According to r²SCAN, AlPO4 (I-4) has a density of 2.21 g/cm³, a formation energy with respect to competing phases of 7 meV atom⁻¹ and a cohesive energy of 5.90 eV atom⁻¹. In experiments on AlPO4 (berlinite (trigonal), P3121), the density is 2.62 g/cm³ (from lattice parameters). At the r²SCAN level, InOsNd4 (F-43m) shows a density of 8.46 g/cm³, a formation energy with respect to competing phases of 7 meV atom⁻¹ and a DOS at the Fermi level of 0.65 per eV per atom. According to r2SCAN+rVV10, Sn4KS8 (C2/m) has a density of 3.48 g/cm³, a formation energy with respect to competing phases of 27 meV atom⁻¹, a cohesive energy of 3.67 eV atom⁻¹ and a DOS at the Fermi level of 0.23 per eV per atom. At the r2SCAN+rVV10 level, WCa3O6 (P21/c) shows a density of 5.23 g/cm³, a formation energy with respect to competing phases of -54 meV atom⁻¹ and a cohesive energy of 6.31 eV atom⁻¹. At the PBEsol level, Y2CoSi2 (C2/m) shows a density of 5.33 g/cm³, a formation energy with respect to competing phases of 20 meV atom⁻¹ and a DOS at the Fermi level of 0.93 per eV per atom. According to r²SCAN, InV8C4 (C2/m) has a density of 6.32 g/cm³, a formation energy with respect to competing phases of 25 meV atom⁻¹, a cohesive energy of 5.91 eV atom⁻¹ and a DOS at the Fermi level of 0.67 per eV per atom. According to r2SCAN+U, FeMg3Ge2O8 (Pmc21) has a density of 4.31 g/cm³ and a formation energy with respect to competing phases of 23 meV atom⁻¹. According to r²SCAN, Hf2ZrN2 (R-3m) has a density of 11.25 g/cm³, a formation energy with respect to competing phases of 5 meV atom⁻¹ and a DOS at the Fermi level of 0.27 per eV per atom.